Calculated properties

Task: estimate the HSEsol result for BaCdPt2Al (I-4m2) (with the lattice vectors of BaCdPt2In).
Answer: calculated VBM–CBM gap 0.00 eV

Q: What does PET-OMat-S (machine-learned potential) give for Ta5Mo (P-1)?
A: The cell volume per atom is 17.8 Å^3/atom.